DFT results

When CsNaPtSb2 (Cmcm) is calculated with HSE06, the calculated band gap is 0.99 eV. When CsFe2F5 (I4/mmm, no. 139) is calculated with r2SCAN+U, the formation energy is -2.46 eV/atom. When LiYSiO4 (Pnma) is calculated with HSE06, the calculated lowest direct bandgap is 6.68 eV. When Li2ZnTiO4 (I-4, no. 82) is calculated with DD-r2SCANH with spin-orbit coupling, the smallest vertical gap relative to the band gap E_g, both from DD-r2SCANH is 0.57 eV. When DyWB3 (P21/m, no. 11) is calculated with PBE, the shear elastic modulus is 161 GPa and the elastic modulus (E) is 385 GPa. We ran r2SCAN+U on Fe2OF4 (I222, no. 23) and found that its net magnetic moment μ is 0.00 μB per atom. When LiFeCrO4 (Pmn21, no. 31) is calculated with r2SCAN+U, the mass density is 4.35 g/cm^3, the ΔE vs. competing phases is 87 meV/atom and the electronic density of states at the Fermi level N(E_F) is 0.22 per eV per atom. We ran r2SCAN on NaTlZn2F6 (Pmc21) and found that its formation energy is -2.53 eV/atom.